First-principles data

According to DFT-r2SCAN, Sc2AuN (space group Cmcm) has a L* (CIELAB colour) of 69, an a* value of -4, a colour coordinate b* of -2 and a CIELAB chroma C* of 4.

According to DFT-r2SCAN, Y3PbC (space group Pm-3m) has a L* (CIELAB colour) of 73, an a* value of 0.00, a colour coordinate b* of 7 and a CIELAB chroma C* of 7.

According to r2SCAN+rVV10 shifted to the HSE06 gap, KLaCdBr6 (space group P-31c) has a refractive index perpendicular to the c axis at 589 nm of 1.86 and a c-axis refractive index at 589 nm of 1.83.

At the r2SCAN+rVV10 level, Rb2Ca(SeO3)2 (space group R-3m) shows an in-plane (ab) electron effective mass of 1.8 m₀ and an electron effective mass along c of 1.1 m₀.

According to r2SCAN shifted to the HSE06 gap, Fe2SeS3 (space group Pm) has an index of refraction along b at a wavelength of 589 nm of 3.99, a 589 nm refractive index for polarization 15° off the c-axis of 4.24 and a 589 nm refractive index along an indicatrix axis inclined at 14° to a of 4.55.

At the DFT-r2SCAN level, SrCaLa2Co (space group P4/mmm) shows a mean Bader charge on strontium atoms of 0.73 e, a mean Bader charge on calcium atoms of 1.15 e, a mean Bader charge on lanthanum atoms of 0.24 e and a mean Bader charge on cobalt atoms of -2.13 e.

According to r2SCAN+U, MgVF5 (space group P21/c) has a principal component of the electric field gradient at the magnesium site of 1.67 ×10²¹ V/m², a quadrupole asymmetry parameter for magnesium of 0.98, a Mg NQCC (absolute value) of 8.03 MHz, a position of the highest-frequency peak in the magnesium NQR spectrum of 2.13 MHz, a principal component of the electric field gradient at the vanadium site of -6.52 ×10²¹ V/m² and a quadrupole asymmetry parameter for vanadium of 0.23.

At the r2SCAN+U+rVV10 level, KTiI3 (space group P1) shows a ΔE_f of -1.26 eV per atom.